First-principles data

According to r2SCAN with HSE06's shift, amorphous 62.5TiO₂–25Nb₂O₅–12.5WO₃ (mol%) (remark: a learned potential made the glass) has a calculated Tauc optical gap of 3.95 eV and a refractive index n at λ = 633 nm of 2.309.
At the r2SCAN with HSE06's shift level, a-Si₀.₆₅Y₀.₁₈Ca₀.₁₇O₀.₇₄₇N₀.₆₆₂ (remark: a learned potential made the glass) shows a calculated Tauc optical gap of 4.69 eV and a refractive index n at λ = 633 nm of 1.887.
According to r2SCAN with HSE06's shift, a-Hf₀.₄₈Al₀.₂₆La₀.₂₆O₁.₄₆₈N₀.₁₈₁ (remark: a learned potential made the glass) has a calculated Tauc optical gap of 4.37 eV and a refractive index n at λ = 633 nm of 2.054.
According to r2SCAN with HSE06's shift, a-Ge₂₂In₁₇Te₆₁ (remark: a learned potential made the glass; this method failed a lab check: Tauc gap, between like materials) has a calculated Tauc optical gap of 0.533 eV.
According to r2SCAN with HSE06's shift, amorphous Si68P23Ge9 oxide (remark: a learned potential made the glass) has a calculated Tauc optical gap of 6.14 eV and a refractive index n at λ = 633 nm of 1.499.
According to r2SCAN with HSE06's shift, amorphous 37.9Nb₂O₅–62.1BaO (mol%) (remark: a learned potential made the glass) has a calculated Tauc optical gap of 4.64 eV and a refractive index n at λ = 633 nm of 1.956.
At the r2SCAN with HSE06's shift level, amorphous Bi28Ti7Te65 oxide (remark: a learned potential made the glass) shows a calculated Tauc optical gap of 3.59 eV and a refractive index n at λ = 633 nm of 2.239.
At the r2SCAN with HSE06's shift level, amorphous 48.9ZrO₂–40TiO₂–11.1Nb₂O₅ (mol%) (remark: a learned potential made the glass) shows a calculated Tauc optical gap of 4.26 eV and a refractive index n at λ = 633 nm of 2.282.
According to r2SCAN with HSE06's shift, a-Ge₄₈Se₄₀Te₁₂ (remark: a learned potential made the glass; this method failed a lab check: Tauc gap, between like materials) has a calculated Tauc optical gap of 0.806 eV.
At the r2SCAN with HSE06's shift level, amorphous 53.7Al₂O₃–31.5B₂O₃–14.8SiO₂ (mol%) (remark: a learned potential made the glass) shows a calculated Tauc optical gap of 6.64 eV and a refractive index n at λ = 633 nm of 1.597.
At the r2SCAN with HSE06's shift level, amorphous Ge34Se33Te33 (remark: a learned potential made the glass; this method failed a lab check: Tauc gap, between like materials) shows a calculated Tauc optical gap of 0.851 eV.
At the r2SCAN with HSE06's shift level, a-Ge₂₆Se₇₄ (remark: a learned potential made the glass; this method failed a lab check: Tauc gap, between like materials) shows a calculated Tauc optical gap of 1.79 eV.